Formula  System  Theory  Remark  Result
α-Al2O3  Ge_Al-H_i, charge -1, C3 symmetry, atom: the defect's H, with 1 Ge and 1 Al as neighbours  r2SCAN  -  on-site force constant along the stiffest axis (all other atoms fixed) 24.2 eV/Å²; intermediate principal value of the onsite force-constant tensor Φii (all other atoms clamped) 5.00 eV/Å²; minimum principal value of the onsite force-constant tensor Φii (all other atoms clamped) 4.99 eV/Å²; harmonic zero-point energy difference (H minus D) 87 meV
an N dangling bond (backed by three Ga) near the interface of Si3N4 on the polar faces of GaN  1.0 Å into the GaN from interface 2, the N face, (000-1), of GaN against Si3N4, total charge 0, reaction: among the atoms of N• + H2, a step that breaks N-Si and forms N-H and Si-N  r2SCAN  one path at one site in one model; not checked against measurements  energy of the initial state with respect to the neutral dangling bond plus free H2 -0.33 eV; ΔE_rxn (separated reactants → separated products) 0.53 eV